Simulation summary

compound, space group, functional, remark, bulk over shear modulus, longitudinal sound speed [km/s], transverse sound speed [km/s], mean sound speed [km/s], Debye temperature [K], minimum lattice thermal conductivity [W/(m K)]
Nb2CrO6, "C2/c, monoclinic", r2SCAN+U, -, 3.54, 5.79, 2.62, 2.96, 373, 1.1
ZnAg3Y4, "P4/mmm, tetragonal", r2SCAN, "metallic, and in good metals electrons carry most of the heat", 2.17, 4.16, 2.22, 2.49, 258, 0.58